Simulation summary

Q: What does hybrid DFT (HSE06) give for the (110) facet of ordered Hf₀.₈Zr₀.₂C [I4/m] (20.7 Å film)?
A: The calculated band gap is 0.00 eV.

Task: estimate the PBEsol+SOC result for the (001) facet of NdTiGe [P4/nmm] (7.8 Å film) (remark: doubtful: the run may have ended in a false, metastable or unconverged electronic or spin state).
Answer: density of states within about 0.2 eV of the Fermi level 3.249 states/eV per atom, largest spin moment on one atom 3.107 μB and largest orbital moment on one atom, in size 2.702 μB

Task: estimate the AM05 result for Y₆Ga₂Al [P6̄2m].
Answer: density of states within about 0.4 eV of the Fermi level 1.311 states/eV per atom

Q: What does hybrid DFT (HSE06) give for Cu substituting for Ge (5-fold site) in CaGe2O5 [Pbam] (1 in 8)?
A: The substitution energy is 5.52 eV.

Task: estimate the rVV10 result for a Pd-on-Si substitution (site 2 of 2) in SiSe₂ [P2₁/c] (1 in 8) (remark: doubtful).
Answer: net spin moment of the cell 0.125 μB and largest spin moment on one atom 0.045 μB

Task: estimate the DFT-LDA result for the (100) facet of Ga₂AlP₃ [C2] (17.3 Å film).
Answer: ionization energy 5.59 eV

Q: What does HISS give for a (001)-oriented slab of Pb₂O₃ (about 9 Å thick, with Si for the outermost Pb)?
A: The calculated band gap is 0.78 eV.

Q: What does DFT (r2SCAN) give for a Sb-on-Co substitution (next to 3 B) in Co₂₃B₆ [Fm3̄m] (1 in 23)?
A: The lattice constant a is 10.50 Å, the mean distance from the doped site to its 3 nearest neighbours is 2.354 Å and the change in volume per atom is 4.060 %.

Task: estimate the DFT (PBEsol) result for La₃Y₂ScO₉ [Cm].
Answer: lattice constant a 19.27 Å, lattice constant b 3.806 Å and lattice constant c 5.924 Å

Q: What does hybrid DFT (HSE06) give for a S-on-Te substitution in ordered Cd₀.₇₅Hg₀.₂₅Se₀.₅Te₀.₅ [Cmm2] (1 in 8)?
A: The substitution energy is -0.23 eV.

Q: What does DFT-LDA give for a neutral missing Br atom (site 6 of 6) in RbAg₃Br₆ [P1] (30-atom cell, from the pure elements) (remark: doubtful: it includes the strain energy of another functional's geometry)?
A: The defect formation energy is 1.27 eV.

Q: What does DFT (PBEsol) give for a Sn-on-Sb substitution (site 1 of 3) in Ba₂AgZn₃Sb₄ [C222] (1 in 12)?
A: The density of states within about 0.4 eV of the Fermi level is 0.247 states/eV per atom.

Task: estimate the PET-OMat-S+D3(BJ) (machine-learned potential) result for Al4GaN3As2 [P1].
Answer: longitudinal speed of sound in a polycrystal 7.202 km/s, transverse speed of sound in a polycrystal 4.137 km/s and elastic Debye temperature 561.1 K

Task: estimate the DFT-LDA result for V₃Se₂S₂ [Cm] (remark: doubtful: it includes the strain energy of another functional's geometry).
Answer: energy of formation -0.95 eV/atom

Task: estimate the DFT (PBEsol) result for ordered Zn₀.₃₇₅Cd₀.₆₂₅Se₀.₁₂₅Te₀.₈₇₅ [Pmm2].
Answer: energy of formation -0.40 eV/atom

Task: estimate the BEEF-vdW result for the (010) surface of InAlSe2 [Cc] (4.3 Å film) (remark: doubtful: it includes the strain energy of another functional's geometry).
Answer: surface energy 0.31 J/m2

Q: What does DFT (r2SCAN) give for a Se-on-P substitution (next to 3 Ti and 3 V) in TiV₃C₂P₂ [P3m1] (1 in 8)?
A: The substitution energy is 0.42 eV.

Task: estimate the DFT-LDA result for the (100) surface of MgCo2B2 [I4/mmm] (5.1 Å film).
Answer: work function 4.81 eV

Q: What does DFT (r2SCAN) give for the (010) surface of InGaSb2 [Pmn21] (18.0 Å film)?
A: The surface energy is 0.47 J/m2.

Task: estimate the PBEsol+DMFT result for Ba₂Fe₂OSe₂F₂ [I4/mmm].
Answer: largest lasting moment of a d shell in the paramagnet 3.820 μB and largest instantaneous moment of a d shell 3.845 μB

Task: estimate the hybrid DFT (HSE06) result for the (001) facet of BaCdO₂ [Pnma] (6.0 Å film).
Answer: mean distance to the nearest neighbour 2.203 Å, distance between the film's outermost nuclei 4.954 Å and shortest distance between two atoms 2.084 Å

Task: estimate the LAK result for Ti₂VB₂ [P4/mbm].
Answer: density of states within about 0.4 eV of the Fermi level 0.840 states/eV per atom

Task: estimate the r2SCAN+D3(BJ)-ATM result for a Sb-on-Ti substitution in MgTiF₆ [R3̄] (1 in 4).
Answer: net spin moment of the cell 1 μB and largest spin moment on one atom 0.244 μB

Task: estimate the DFT (r2SCAN) result for a Ga-on-Hg substitution (site 3 of 4) in Hg₄Zn₃Se₂Te₅ [Cm] (1 in 12).
Answer: substitution energy -0.20 eV